Simulation summary

We ran HSEsol on the (100) surface plane of TiMoAl₂ intermetallic (space group Imm2) (d_slab = 12.2 Å) and found that its vacuum work function is 4.08 eV.